substrate-free Hf0.5Zr0.5O2 film with a thickness of 6 cation layers, cut parallel to the (010) plane of the polar Pca21 crystal, (1×2) surface cell, no adsorbates, polar axis along [001], Hf and Zr on alternating planes / HSE06 on r2SCAN+rVV10 geometries (remark: not checked against measurements; it may have no barrier to the lower form; only metastable) / magnitude of the vacuum-level offset between the two faces: 0.84 eV